First-principles data

| Compound | Symmetry | Case | Theory | Result |
|---|---|---|---|---|
| Hf8In | I4/mmm | - | r2SCAN+SOC | mean density of states in a window of roughly ±0.4 eV centred on EF 0.954 states/eV per atom |
| Zr2Hf2S5Te3 | Pm | - | DFT (LDA) | mean density of states in a window of roughly ±0.4 eV centred on EF 0.208 states/eV per atom |
| Co4WMoAl6 | I4/mmm | - | BEEF-vdW | mean density of states in a window of roughly ±0.4 eV centred on EF 0.620 states/eV per atom; spin polarisation of the electronic states near the Fermi level 9.05 %; largest single-site spin moment (m_max) 0.286 μB |
| Pd2PtTe3Se3 | R3 | - | WC | mean density of states in a window of roughly ±0.4 eV centred on EF 0.425 states/eV per atom; mixing energy relative to PdTeSe and PtTeSe in the P3m1 structure 1.961 meV per atom |
| ordered MoS0.5Se1.5 | C2/m | in the Zr2SSe3 lattice | rVV10 | mean density of states in a window of roughly ±0.4 eV centred on EF 0.709 states/eV per atom; spin polarisation of the electronic states near the Fermi level 43.80 %; largest single-site spin moment (m_max) 1.695 μB |
| Au9Ti2Hf | P-3m1 | - | DFT (r2SCAN) | mean density of states in a window of roughly ±0.4 eV centred on EF 0.879 states/eV per atom; spin polarisation of the electronic states near the Fermi level 30.84 %; largest single-site spin moment (m_max) 1.508 μB; mixing energy relative to TiAu3 and HfAu3 in the Pm-3m structure -4.136 meV per atom |
| WCrSb4 | I422 | - | PBEsol+SOC | mean density of states in a window of roughly ±0.4 eV centred on EF 0.712 states/eV per atom; largest single-site spin moment (m_max) 2.586 μB; maximum absolute local orbital moment 0.020 μB |
| Ni6Zr2HfSc3 | C2/m | +1% biaxial strain parallel to (001) | HISS | mean density of states in a window of roughly ±0.4 eV centred on EF 0.481 states/eV per atom; elastic strain energy 1.467 meV per atom; average in-plane stress (tensile positive) 1.546 GPa |
| Al6CdZn2W3 | Fmmm | - | DFT (r2SCAN) | mean density of states in a window of roughly ±0.4 eV centred on EF 0.094 states/eV per atom |
| Sc5ZrC3 | Cm | - | hybrid DFT (HSE06) | mean density of states in a window of roughly ±0.4 eV centred on EF 0.389 states/eV per atom; maximum phonon frequency at Γ (simulation cell) 588.6 1/cm; mixing energy relative to Sc2C and Zr2C in the R-3m structure 10.69 meV per atom |
| Cd2Ru | I4/mcm | - | r2SCAN+D3(BJ) | mean density of states in a window of roughly ±0.4 eV centred on EF 0.589 states/eV per atom |
| CaIn2Si2 | C2/m | - | rev-vdW-DF2 | mean density of states in a window of roughly ±0.4 eV centred on EF 0.176 states/eV per atom |